First-principles data

1. Lu2MnAlO6 (space group P4/mmm): LDA (remark: doubtful) net moment 0.21 μB per atom
2. CeTi2Sn2Sb (space group P4mm), in the unit cell of CeTi2Ge2Sb: PBEsol net moment 0.11 μB per atom
3. BaB2S4 (space group Cc), (100) plane strained biaxially by +2.4%: PBEsol longest distance from Ba to its first shell of neighbours 3.462 Å, strain normal to the (100) plane -2.456 %
4. Ti3GeO8 (space group Cm), (100) plane strained biaxially by -3%: PBEsol theoretical smallest direct gap 2.765 eV